DFT results

According to MACE-MPA-0 (machine-learned potential), CoNiCu (space group Cm) (remark: without LO-TO splitting) has a top optical phonon of 262 cm⁻¹.
At the PET-MAD-S 1.6 (machine-learned potential) level, orthorhombic ordered W$_{0.5}$Mo$_{0.5}$O$_{3}$ (space group Pmm2, #25) (remark: without LO-TO splitting) shows a top optical phonon of 948 cm⁻¹.